* wurtzite aluminum nitride in P6_3mc, As_{Al} center, electrically neutral: PBEsol (partly with r2SCAN force constants) + T-matrix (remark: not checked against measurements) lowest resonant phonon-scattering frequency (sharp or broad, from the scattering phase shifts) 3.3 THz
* β-Ga2O3 in C2/m, interstitial C, charge +4: HSE06 (partly with r2SCAN force constants) + T-matrix (remark: not checked against measurements; the defect's scattering is probably a little low; a charged defect's resonance can depend on the cell's size; rough, as a distortion around the defect is nearly unstable) lowest resonant phonon-scattering frequency (sharp or broad, from the scattering phase shifts) 0.80 THz
* diamond-cubic germanium in Fd-3m, Li_{Ge} center, -1 charge state with 2 unpaired e⁻: r2SCAN + T-matrix (remark: not checked against measurements; leaves out scattering by the defect's spin or reorientation; rough, as its electronic state depends on the k-points; rough, as an atom is too loosely held to be harmonic) lowest resonant phonon-scattering frequency (sharp or broad, from the scattering phase shifts) 1.4 THz
* 4H-SiC in P63mc, Au on Si's site, 4H polytype, hexagonal (h) Si site, neutral, 3 unpaired electrons: r2SCAN + T-matrix (remark: not checked against measurements; leaves out scattering by the defect's spin or reorientation) lowest resonant phonon-scattering frequency (sharp or broad, from the scattering phase shifts) 2.9 THz
* α-Al2O3 in R-3c, As on Al's site, neutral: r2SCAN + T-matrix (remark: not checked against measurements) lowest resonant phonon-scattering frequency (sharp or broad, from the scattering phase shifts) 4.9 THz
* indium gallium zinc oxide in R3m, As_{Zn} center, ordered approximant, net defect charge +3 e: r2SCAN + T-matrix (remark: not checked against measurements; the defect's scattering is probably a little low; a charged defect's resonance can depend on the cell's size; the real, disordered material conducts heat much less well) lowest resonant phonon-scattering frequency (sharp or broad, from the scattering phase shifts) 2.2 THz
* bixbyite In2O3 in Ia-3, W on In's site, C2-symmetric In site, charge +3: r2SCAN + T-matrix (remark: not checked against measurements; the defect's scattering is probably a little low; a charged defect's resonance can depend on the cell's size) lowest resonant phonon-scattering frequency (sharp or broad, from the scattering phase shifts) 2.9 THz
* wurtzite GaN in P63mc, interstitial Fe, charge +2, 4 unpaired electrons: PBEsol (partly with r2SCAN force constants) + T-matrix (remark: not checked against measurements; the defect's scattering is probably a little low; a charged defect's resonance can depend on the cell's size; leaves out scattering by the defect's spin or reorientation) lowest resonant phonon-scattering frequency (sharp or broad, from the scattering phase shifts) 3.1 THz
* c-silicon, Au_{i} center, in the q = +1 charge state: r2SCAN + T-matrix (remark: not checked against measurements; rough, as an atom is too loosely held to be harmonic) lowest resonant phonon-scattering frequency (sharp or broad, from the scattering phase shifts) 0.87 THz
* zinc blende GaAs, Br atom occupying an As lattice site, charge +2: r2SCAN + T-matrix (remark: not checked against measurements; the defect's scattering is probably a little low; a charged defect's resonance can depend on the cell's size) lowest resonant phonon-scattering frequency (sharp or broad, from the scattering phase shifts) 2.9 THz
* zinc-blende BP in F-43m, Cl on P's site, charge +2: r2SCAN + T-matrix (remark: not checked against measurements) lowest resonant phonon-scattering frequency (sharp or broad, from the scattering phase shifts) 4.1 THz
* zinc-blende boron nitride, C_{i} center, q = -1, 1 unpaired spin: PBEsol (partly with r2SCAN force constants) + T-matrix (remark: not checked against measurements; the defect's scattering is probably a little low; a charged defect's resonance can depend on the cell's size; leaves out scattering by the defect's spin or reorientation; from a small supercell, whose images affect the defect strongly) lowest resonant phonon-scattering frequency (sharp or broad, from the scattering phase shifts) 7.0 THz
* rutile tin dioxide in P4_2/mnm, Ni_{Sn} center, electrically neutral: HSE06 (partly with r2SCAN force constants) + T-matrix (remark: not checked against measurements) lowest resonant phonon-scattering frequency (sharp or broad, from the scattering phase shifts) 4.5 THz
* zinc-blende AlP in F-43m, vacancy on P's site, charge +1: r2SCAN + T-matrix (remark: not checked against measurements; the defect's scattering is probably a little low; a charged defect's resonance can depend on the cell's size; a lower structure may have been missed; this charge state may not be the stable one; rough, as an atom is too loosely held to be harmonic) lowest resonant phonon-scattering frequency (sharp or broad, from the scattering phase shifts) 2.1 THz
* beta-silicon nitride, B_{N} center, neutral defect at the N site (Wyckoff 2c, threefold axis), with B relaxing away from the lattice site: r2SCAN + T-matrix (remark: not checked against measurements; this method makes the pure crystal's conductivity far too high) lowest resonant phonon-scattering frequency (sharp or broad, from the scattering phase shifts) 5.5 THz
* cubic diamond (carbon), Ir_{C} center, in the q = +1 charge state: HSE06 (partly with r2SCAN force constants) + T-matrix (remark: not checked against measurements; from a small supercell, whose images affect the defect strongly) lowest resonant phonon-scattering frequency (sharp or broad, from the scattering phase shifts) 5.0 THz
* zinc-blende indium phosphide, H_{i} center, in the q = -1 charge state: r2SCAN + T-matrix (remark: not checked against measurements; the defect's scattering is probably a little low; a charged defect's resonance can depend on the cell's size; rough, as an atom is too loosely held to be harmonic) lowest resonant phonon-scattering frequency (sharp or broad, from the scattering phase shifts) 0.35 THz
* hexagonal indium nitride, Ti_{In} center, in the q = +1 charge state: r2SCAN + T-matrix (remark: not checked against measurements; the defect's scattering is probably a little low; a charged defect's resonance can depend on the cell's size) lowest resonant phonon-scattering frequency (sharp or broad, from the scattering phase shifts) 4.7 THz
* MgO in Fm-3m, Pb on Mg's site, charge +2: PBEsol (partly with r2SCAN force constants) + T-matrix (remark: not checked against measurements; the defect's scattering is probably a little low; a charged defect's resonance can depend on the cell's size) lowest resonant phonon-scattering frequency (sharp or broad, from the scattering phase shifts) 3.6 THz